At the r²SCAN+rVV10 level, an isolated MgO(100) slab of 8 cation planes built from the B1 (Fm-3m) phase (2×2 supercell, 5 H2O adsorbed on each surface per 35 Å² cell) (remark: not checked against measurements) shows an energy relative to the bulk rock salt (Fm-3m) phase and free H2O at 0 K of -138.4 meV per cation.